Ti3NiAl2O in #227, neutral titanium-site vacancy (VTi), titanium chemical potential at its upper limit by DFT (r2SCAN) -> E_form 2.65 eV
TiBrCl in #31 by r2SCAN+U+rVV10 -> exfoliation energy normalised by in-plane area 11.6 meV/Å², E_exf per atom 48 meV per atom, exfoliation energy E_exf referenced to a more stable stacking sequence 12.1 meV/Å², ionization potential of the 2D sheet 5.27 eV
β-Ga2O3 in #12, substitutional cerium impurity at the gallium site (CeGa), crystallographic site 4i, (x, y, z) = (0.34, 0, 0.19) by DD-RSH-CAM (remark: further charges may be stable) -> 0–0 transition energy for hole capture starting from charge state 0 4.25 eV, lattice reorganization energy λ (h⁺ capture, initial q = 0) 1.26 eV, mean phonon energy of the q → q + 1 hole-capture transition with q = 0 75 meV, S (Huang–Rhys, lower bound) for h⁺ capture at q = 0 16.8, classical nonradiative hole-trapping barrier (defect charge 0 before capture) 1.78 eV, free-to-bound emission peak (radiative hole capture, initial q = 0) 2.99 eV
HgCdS2(010) surface in #33, HgCdS2-terminated, with HgCdS2 beneath by r2SCAN+rVV10 -> isotropic part of the surface stress tensor (positive for tension) 0.3 N/m